With r²SCAN+rVV10//rev-vdW-DF2, we obtain for MoCl4(g) + 2/3 B2H6(g) → Mo(s) + 4/3 BCl3(g) + 2 H2(g) (remark: this method missed its lab check, putting depositions too far uphill) a reaction energy from total electronic energies of -0.95 eV, a Gibbs free energy of reaction at 200 °C and 1 bar partial pressure of each gas of -1.94 eV, a Gibbs free energy of reaction at 300 °C and 1 bar partial pressure of each gas of -2.10 eV and a Gibbs free energy of reaction at 400 °C and 1 bar partial pressure of each gas of -2.26 eV.